We ran LAK on r2SCAN geometries on an O atom (bonded to 3 In and 1 Ga at 1.82 to 2.34 Å) in a-InGaO (In:Ga = 3:1) (quenched, defect-free, sample ID 3) (remark: such values missed their lab check; a learned potential made the glass) and found that its ¹⁷O C_Q is -1.68 MHz.
When an O atom (bonded to 2 Ga and 1 Zn; 3.50 Å from the defect) at an O vacancy (charge 0; the missing O was bonded to 2 Ga and 1 Zn; nearest metals Ga at 1.6 Å, Ga at 1.8 Å, Zn at 2.5 Å, Ga at 3.0 Å and Ga at 3.3 Å) in a-GaZnO (Ga:Zn = 5:1) is calculated with HSE06 on r2SCAN geometries (remark: such values missed their lab check; a learned potential made the glass), the ¹⁷O C_Q is 5.46 MHz.
We ran LAK on r2SCAN geometries on an O atom (bonded to 1 In, 1 Ga and 2 Zn; 2.55 Å from the defect) at interstitial H (charge -1; as H on metal; nearest metals Zn at 1.7 Å, Zn at 1.9 Å, Zn at 2.1 Å, Ga at 2.7 Å and Zn at 2.7 Å) in underdense amorphous InGaZnO4 of density 5.53 g/cm³ (remark: such values missed their lab check; a learned potential made the glass; usually not the lowest form at this charge) and found that its ¹⁷O C_Q is -3.74 MHz.
We ran r2SCAN with semicore states on an O atom (bonded to 3 In and 1 Ga at 1.92 to 2.30 Å) in amorphous phase of In-Ga-Zn-O with 4:2:3 cation stoichiometry (quenched, defect-free, sample ID 4) (remark: such values missed their lab check; a learned potential made the glass) and found that its ¹⁷O C_Q is 2.19 MHz.
We ran LAK on r2SCAN geometries on an O atom (bonded to 2 In and 2 Zn at 1.92 to 2.20 Å) in a-InZnO (In:Zn = 1:5) (quenched, defect-free, sample ID 1) (remark: such values missed their lab check; a learned potential made the glass) and found that its ¹⁷O C_Q is -2.73 MHz.
We ran LAK on r2SCAN geometries on an O atom (bonded to 2 In, 1 Ga and 1 Zn; 3.23 Å from the defect) at interstitial H (charge -1; as a hydroxyl; nearest metals In at 2.5 Å, In at 2.7 Å, Ga at 2.8 Å, In at 2.8 Å and In at 2.9 Å) in amorphous phase of In-Ga-Zn-O with 2:2:1 cation stoichiometry (remark: such values missed their lab check; a learned potential made the glass; metals trap two of the electrons, and in HSE06 such forms are almost never as stable as charge +1) and found that its ¹⁷O C_Q is 2.50 MHz.
When an O atom (bonded to 1 Ga and 3 Zn; to 1 Ga and 2 Zn without the defect; 3.40 Å from the defect) at interstitial H (charge -1; as a hydroxyl; nearest metals Zn at 2.5 Å, Ga at 2.6 Å, Zn at 2.6 Å, Zn at 2.6 Å and Zn at 2.6 Å) in a-GaZnO (Ga:Zn = 1:1) is calculated with HSE06 on r2SCAN geometries (remark: such values missed their lab check; a learned potential made the glass; it may ionize in a larger cell; metals trap two of the electrons, and in HSE06 such forms are almost never as stable as charge +1; includes a lasting rearrangement of the glass), the ¹⁷O C_Q is 4.48 MHz.
We ran LAK on r2SCAN geometries on an O atom (bonded to 4 In; 3.31 Å from the defect) at interstitial H (charge -1; as a hydroxyl; nearest metals In at 2.6 Å, In at 2.6 Å, In at 2.6 Å, In at 2.7 Å and In at 3.4 Å) in amorphous phase of In-Ga-Zn-O with 10:1:1 cation stoichiometry (remark: such values missed their lab check; a learned potential made the glass; it may ionize in a larger cell; metals trap two of the electrons, and in HSE06 such forms are almost never as stable as charge +1) and found that its ¹⁷O C_Q is 2.26 MHz.
We ran r2SCAN with semicore states on an O atom (bonded to 1 In and 2 Zn at 1.83 to 2.04 Å) in amorphous phase of In-Ga-Zn-O with 1:1:2 cation stoichiometry (quenched, defect-free, sample ID 4) (remark: such values missed their lab check; a learned potential made the glass) and found that its ¹⁷O C_Q is 2.91 MHz.
We ran r2SCAN with semicore states on an O atom (bonded to 1 In, 1 Ga and 1 Zn at 1.78 to 2.08 Å) in amorphous In-Ga-Zn oxide (In:Ga:Zn = 1:2:1) (defect-free, quenched sample 1) (remark: such values missed their lab check; a learned potential made the glass) and found that its ¹⁷O C_Q is 4.84 MHz.
When an O atom (neighbours Ga at 1.84 Å (which has 4 O), Ga at 1.84 Å (4 O), Zn at 2.21 Å (4 O); 2.7 Å from the defect) at an O vacancy holding one H (charge +1; as H on metal; the missing O was bonded to 1 In and 2 Ga; nearest metals Ga at 2.0 Å, In at 2.0 Å, Ga at 2.4 Å, Ga at 3.5 Å and Zn at 3.5 Å) in amorphous phase of In-Ga-Zn-O with 2:3:1 cation stoichiometry is calculated with LAK on r2SCAN geometries (remark: such values missed their lab check; a learned potential made the glass), the ¹⁷O C_Q is 4.42 MHz and the asymmetry parameter of the nuclear quadrupole interaction is 0.57.
We ran HSE06 on r2SCAN geometries on an O atom (bonded to 4 In and 1 Ga; to 3 In and 1 Ga without the defect; 2.93 Å from the defect) at interstitial H (charge -1; as H on metal; nearest metals In at 1.8 Å, Ga at 1.8 Å, In at 3.1 Å, Ga at 3.1 Å and In at 3.4 Å) in amorphous phase of In-Ga-Zn-O with 3:1:1 cation stoichiometry (remark: such values missed their lab check; a learned potential made the glass; usually not the lowest form at this charge) and found that its ¹⁷O C_Q is 0.81 MHz.
We ran HSE06 on r2SCAN geometries on an O atom (bonded to 2 In and 2 Zn; 2.80 Å from the defect) (the higher in coupling of 2 such) at an O vacancy (charge +2; the missing O was bonded to 1 Ga and 3 Zn; nearest metals Ga at 1.8 Å, Zn at 2.0 Å, Zn at 2.2 Å, Zn at 2.7 Å and In at 3.6 Å) in amorphous phase of In-Ga-Zn-O with 2:1:2 cation stoichiometry (remark: such values missed their lab check; a learned potential made the glass) and found that its ¹⁷O C_Q is 3.56 MHz.
We ran HSE06 on r2SCAN geometries on an O atom (bonded to 2 Ga and 1 Zn; 3.08 Å from the defect) at an O vacancy holding one H (charge +1; as H on metal; the missing O was bonded to 1 Ga and 3 Zn; nearest metals Ga at 1.7 Å, Zn at 2.1 Å, Zn at 2.4 Å, Zn at 2.8 Å and Zn at 3.3 Å) in amorphous phase of In-Ga-Zn-O with 1:3:6 cation stoichiometry (remark: such values missed their lab check; a learned potential made the glass) and found that its ¹⁷O C_Q is 5.55 MHz.
When an O atom (bonded to 3 In and 1 Zn; 3.01 Å from the defect) at an O vacancy (charge 0; the missing O was bonded to 3 In; nearest metals In at 1.9 Å, In at 2.5 Å, In at 2.5 Å, In at 3.1 Å and In at 3.3 Å) in a-InZnO (In:Zn = 5:1) is calculated with HSE06 on r2SCAN geometries (remark: such values missed their lab check; a learned potential made the glass; it may ionize in a larger cell), the ¹⁷O C_Q is -2.87 MHz.
We ran r2SCAN on an O atom (bonded to 4 In; 3.86 Å from the defect) at interstitial H (charge -1; as a hydroxyl; nearest metals Zn at 2.4 Å, Zn at 2.5 Å, In at 2.7 Å, Zn at 2.9 Å and Zn at 3.3 Å) in amorphous phase of In-Ga-Zn-O with 5:1:6 cation stoichiometry (remark: such values missed their lab check; a learned potential made the glass; it may ionize in a larger cell; metals trap two of the electrons, and in HSE06 such forms are almost never as stable as charge +1) and found that its ¹⁷O C_Q is 3.01 MHz and its asymmetry parameter of the nuclear quadrupole interaction is 0.19.
When an O atom (neighbours Ga at 1.84 Å (which has 4 O), Ga at 1.88 Å (5 O), Ga at 1.95 Å (3 O); 3.14 Å from the defect) at an O vacancy holding one H (charge -1; as H on metal; the missing O was bonded to 3 Ga; nearest metals Ga at 1.6 Å, Ga at 1.6 Å, Ga at 2.1 Å, Ga at 3.3 Å and Ga at 3.4 Å) in a-Ga2O3 is calculated with LAK on r2SCAN geometries (remark: such values missed their lab check; a learned potential made the glass; metals trap two of the electrons, and in HSE06 such forms are almost never as stable as charge +1), the ¹⁷O C_Q is 5.31 MHz and the asymmetry parameter of the nuclear quadrupole interaction is 0.54.
When an O atom (bonded to 4 In at 2.19 to 2.22 Å) in amorphous In-Zn oxide (In:Zn = 2:1) (defect-free, quenched sample 2) is calculated with LAK on r2SCAN geometries (remark: such values missed their lab check; a learned potential made the glass), the ¹⁷O C_Q is -1.68 MHz.
We ran LAK on r2SCAN geometries on an O atom (bonded to 1 In and 3 Zn; 3.41 Å from the defect) at an O vacancy (charge 0; the missing O was bonded to 4 Zn; nearest metals Zn at 1.7 Å, Zn at 1.9 Å, Zn at 1.9 Å, Zn at 3.0 Å and In at 3.4 Å) in amorphous In-Ga-Zn oxide (In:Ga:Zn = 1:1:4) (remark: such values missed their lab check; a learned potential made the glass; the sign means little, as η is near 1) and found that its ¹⁷O C_Q is -2.81 MHz.
We ran LAK on r2SCAN geometries on an O atom (bonded to 4 In; 2.94 Å from the defect) at interstitial H (charge -1; as H on metal; nearest metals In at 1.9 Å, In at 1.9 Å, In at 2.7 Å, In at 2.7 Å and In at 3.4 Å) in a-In2O3 (remark: such values missed their lab check; a learned potential made the glass; usually not the lowest form at this charge; includes a lasting rearrangement of the glass; the sign means little, as η is near 1) and found that its ¹⁷O C_Q is -1.53 MHz.
When an O atom (bonded to 1 In and 2 Ga at 1.84 to 2.43 Å) in amorphous In-Ga oxide (In:Ga = 1:1) (defect-free, quenched sample 4) is calculated with r2SCAN (remark: such values missed their lab check; a learned potential made the glass), the ¹⁷O C_Q is 5.17 MHz and the asymmetry parameter of the nuclear quadrupole interaction is 0.33.
We ran LAK on r2SCAN geometries on an O atom (bonded to 1 In, 2 Ga and 1 Zn; 2.60 Å from the defect) at an O vacancy (charge +2; the missing O was bonded to 1 In, 1 Ga and 1 Zn; nearest metals Zn at 1.7 Å, Ga at 2.0 Å, In at 2.3 Å, Ga at 2.6 Å and Ga at 2.8 Å) in amorphous In-Ga-Zn oxide (In:Ga:Zn = 1:3:2) (remark: such values missed their lab check; a learned potential made the glass) and found that its ¹⁷O C_Q is 4.72 MHz.
When an O atom (bonded to 4 In; 2.49 Å from the defect) at an O vacancy (charge 0; the missing O was bonded to 4 In; nearest metals In at 1.7 Å, In at 1.9 Å, In at 2.4 Å, In at 2.7 Å and In at 3.5 Å) in amorphous phase of In-Ga-Zn-O with 4:1:1 cation stoichiometry is calculated with r2SCAN (remark: such values missed their lab check; a learned potential made the glass), the ¹⁷O C_Q is -1.17 MHz and the asymmetry parameter of the nuclear quadrupole interaction is 0.72.
When an O atom (bonded to 3 In and 1 Zn; 3.05 Å from the defect) at an O vacancy (charge 0; the missing O was bonded to 2 In and 1 Ga; nearest metals In at 1.7 Å, In at 2.3 Å, Ga at 2.4 Å, Ga at 3.1 Å and Zn at 3.5 Å) in amorphous In-Ga-Zn oxide (In:Ga:Zn = 3:1:2) is calculated with LAK on r2SCAN geometries (remark: such values missed their lab check; a learned potential made the glass; it may ionize in a larger cell), the ¹⁷O C_Q is -2.40 MHz.
When an O atom (bonded to 4 Zn; 3.57 Å from the defect) (the higher in coupling of 2 such) at an O vacancy holding one H (charge -1; as H on metal; the missing O was bonded to 4 Zn; nearest metals Zn at 1.4 Å, Zn at 1.6 Å, Zn at 1.8 Å, Zn at 2.2 Å and Zn at 3.6 Å) in a-GaZnO (Ga:Zn = 1:5) is calculated with LAK on r2SCAN geometries (remark: such values missed their lab check; a learned potential made the glass; metals trap two of the electrons, and in HSE06 such forms are almost never as stable as charge +1), the ¹⁷O C_Q is 3.32 MHz.